When diffusive transport of carbon along the Σ3[1-10](111) symmetric tilt GB in tantalum (bcc) is calculated with RPBE (remark: the same calculation in r2SCAN missed its lab check), the E_segr vs the solute in its ground-state site in bulk Ta (<0 = bound) is -0.76 eV.